r2SCAN meta-GGA run on B4 ZnO, C_i defect, q = +1, 1 unpaired spin (remark: rough, as an atom is too loosely held to be harmonic) finished: on-site force constant of C (softest direction) = 4.1 eV/Å², on-site force constant of C (intermediate direction) = 11.0 eV/Å², on-site force constant of C (stiffest direction) = 75.2 eV/Å²
DFT (PBEsol) run on wurtzite AlN (P63mc, #186), C_N defect, q = +5, C displaced from the lattice site on relaxation, similar to a vacancy–interstitial complex finished: on-site force constant of C (softest direction) = 3.1 eV/Å², on-site force constant of C (intermediate direction) = 6.2 eV/Å², on-site force constant of C (stiffest direction) = 86.1 eV/Å²
r2SCAN meta-GGA run on monoclinic ZrO2 (P21/c, #14), C_O defect, threefold-coordinated O site, -2 charge state finished: on-site force constant of C (softest direction) = 4.5 eV/Å², on-site force constant of C (intermediate direction) = 19.1 eV/Å², on-site force constant of C (stiffest direction) = 35.5 eV/Å²